First-principles data

[DFT-r2SCAN] CaZrPt2Ga2 (P-3m1): total DOS at the Fermi energy calculated with SOC = 0.52 per eV per atom
[r2SCAN+rVV10 shifted to the HSE06 gap] RbCeMgTe3 (Cmcm, #63): theoretical absorption edge offset above Eg = 0.78 eV, photon energy at which the direct absorption coefficient reaches 10 μm⁻¹ = 4.07 eV, optical absorption coefficient for vertical transitions at a wavelength of 589 nm = 0.00 per μm, photovoltaic efficiency limit of a 0.5 μm film from direct optical transitions = 1.8 %
[DFT-r2SCAN] LiOsO3 (R-3c, #167): me* in the ab plane = 0.59 m_0, electron effective mass along c = 0.50 m_0
[DFT-r2SCAN] ZnGa3 (Cmmm) (remark: metallic, and in good metals electrons carry most of the heat): ratio of bulk modulus to shear modulus = 8.98, longitudinal elastic wave velocity (vl) = 3.29 km/s, vt = 1.03 km/s, Debye-averaged speed of sound = 1.17 km/s, characteristic Debye temperature Θ = 136 K, minimal lattice thermal conductivity (k_min) = 0.45 W/m-K